1. inward diffusive transport of N at the mixed Ni–Si termination of NiSi(111), axes b < a < c, the most weakly bound atom of an adsorbed layer of 5.2 N atoms/nm² (4 per cell), with the others left on the surface, from its most stable site up to 2.15 Å deep to that 2.15 to 4.3 Å deep: RPBE + harmonic transition-state theory on rescaled rev-vdW-DF2 geometries and vibrations (remark: not checked against measurements; the layer reconstructs the surface, and other reconstructions may be lower) log10 of the rate constant in s⁻¹ (200 °C) -2.2, log10 of the rate constant in s⁻¹ (300 °C) 0.5, log10 of the rate constant in s⁻¹ (400 °C) 2.4
2. amorphous Ta2O5, one H2O molecule, at one cell's bottleneck, in a ring of 6 Ta and 6 O atoms, centred 2.34 Å from the nearest atom of the undisturbed glass, closest contact H to O 1.69 Å: r2SCAN+rVV10 (remark: not checked against measurements; a learned potential made the glass; for the intact gas, which may also react with the glass) barrier to permeation (highest point of the easiest path through the glass, relative to the free gas) -0.12 eV, barrier to diffusion (highest point of the easiest path through the glass, relative to the lowest site) 1.21 eV, zero-point correction to the barrier to permeation 0.11 eV
3. reaction IrF* + H* → Ir* + HF* on Al/Ir-terminated IrAl(110): optB88-vdW//rev-vdW-DF2 (remark: the same calculation in rev-vdW-DF2 missed its lab check; the saddle is only one stage's, and another may be higher; DFT didn't follow the whole path) activation barrier from the separately adsorbed reactants 1.35 eV
4. loss of OH from TeO(OH) to give TeO in the gas phase: CCSD(T)//ωB97X-D3(BJ) (remark: not checked against measurements) bond dissociation energy at 0 K 2.78 eV
5. loss of SiH3 from Ge(SiH3)2 to give Ge(SiH3) in the gas phase: r2SCAN-D4//ωB97X-D3(BJ) (remark: not checked against measurements) bond dissociation energy at 0 K 2.37 eV
6. isolated Hf atom on substrate-free 1T-SnS2 single layer with a cross-layer S vacancy pair on nearest-neighbour top and bottom sites, in its adsorbed configuration: r2SCAN+rVV10 (remark: this method missed its lab check) distance from the sheet's mid-plane 1.43 Å
7. gas-phase ion-pair formation e⁻ + AlMe2(OH) → AlMe(OH)⁺ + CH3⁻ + e⁻: ωB97M-V//ωB97X-D3(BJ) (remark: not checked against measurements) thermochemical threshold energy at 0 K 10.02 eV
8. TiN(100) (bare) versus OH-terminated a-HfO2 at 6.7 per nm², initial uptake of tetrakis(dimethylamido)hafnium after the inhibitor acetylacetone (enol) (100 Pa; a full layer wherever it stays), partial pressure of the precursor: 10 Pa: transition-state theory on optB88-vdW//r2SCAN+rVV10 (no better than guessing on published processes) (remark: r2SCAN+rVV10 missed its lab check on sticking probabilities; first steps on ideal surfaces, not a film's selectivity; one patch of a glass that a learned potential made; the limits are for a further step that takes 1 s or no time; this approach missed its lab check on selectivity; uptake on HfO2 may be too low; uptake on TiN(100) may be too low) lower limit of log10 of the uptake rate on TiN(100) over that on HfO2 (150 °C) -33.3, lower limit of log10 of the uptake rate on TiN(100) over that on HfO2 (250 °C) -27.1, lower limit of log10 of the uptake rate on TiN(100) over that on HfO2 (350 °C) -22.9, upper limit of log10 of the uptake rate on TiN(100) over that on HfO2 (150 °C) -27.2, upper limit of log10 of the uptake rate on TiN(100) over that on HfO2 (250 °C) -19.5, upper limit of log10 of the uptake rate on TiN(100) over that on HfO2 (350 °C) -15.8
9. amorphous In-Ga-Zn oxide (In:Ga:Zn = 1:1:4), O atom (bonded to 4 Zn; 2.82 Å from the defect) at an O vacancy (charge 0; the missing O was bonded to 1 In, 1 Ga and 2 Zn; nearest metals Ga at 1.6 Å, Zn at 1.7 Å, In at 2.4 Å, Zn at 2.6 Å and Zn at 3.3 Å): DFT-r2SCAN (remark: such values missed their lab check; a learned potential made the glass) quadrupole coupling C_Q of ¹⁷O -2.69 MHz, field-gradient asymmetry η 0.52
10. Pt adatom on free-standing 1L 1H-MoS2 with one top-face S atom exchanged for O: rev-vdW-DF2 on r2SCAN+rVV10 geometries (remark: not checked against measurements) barrier to pass through the sheet from where it lands (from above) 4.71 eV, barrier to pass through the sheet from where it lands (from below) 4.94 eV
11. gas-phase reaction TiI4 + H2 → TiHI3 + HI: PBE0-D3(BJ) (remark: not checked against measurements) reaction enthalpy at 298 K 165.5 kJ/mol, reaction entropy at 298 K and 1 bar 51 J/(mol K)
12. the gas-phase dissociation FeOBr2 → FeOBr + Br: PBE0-D3(BJ)//ωB97X-D3(BJ) (remark: not checked against measurements; the double hybrid and the other functionals disagree) bond dissociation energy at 0 K 1.79 eV
13. copper (Fm-3m), (775) slab, off-cut from (111), not reconstructed: DFT-PBEsol (remark: not checked against measurements) work function 4.78 eV [experimental value: Cu (Fm-3m): work function = 4.4 eV (solid, thermionic emission)]
14. abstraction reaction TiF4 + H → TiF3 + HF in the gas phase: ωB97X-D3(BJ) activation entropy at 298 K and 1 bar (from separated reactants, doublet path) -76.7 J/(mol K), zero-point contribution to the activation enthalpy (from separated reactants, doublet path) 8.1 kJ/mol
15. model SiOCH: methylated a-SiO2, 2.8 Si-CH3 nm⁻², 1.4 OH nm⁻², reaction O-[C3H9Si]* + SiH2I2 → O-SiH2I* + [C3H9Si]I at a full inhibitor layer of (dimethylamino)trimethylsilane (bound by SiMe3(NMe2) + H* → SiC3H9* + C2H7N; 0.7 per nm²), A = 1.45 nm² per cell: rev-vdW-DF2//r2SCAN+rVV10 (remark: not checked against measurements; one patch of a glass that a learned potential made; the slab may have a lower form) transition-state energy (relative to the separated reactants) 1.72 eV, activation barrier (from the adsorbed state) 2.20 eV, reaction energy (from the separated reactants to the adsorbed products) -0.32 eV, reaction energy (from the separated reactants to the separated products) 0.03 eV
16. silicon, substitutional palladium (Pd(Si)), charge +1, spin 1/2, about C3v symmetry, nucleus: Si with 4 Si at 2.35 to 2.37 Å, 7.83 Å from the atom with the most spin, mean of 3 alike: DD-PBE0 on HSE06 geometries (remark: the isotropic part lacks core polarization) isotropic ²⁹Si hyperfine coupling a -6.82 MHz, axial ²⁹Si hyperfine coupling b (A∥ = a + 2b) -1.68 MHz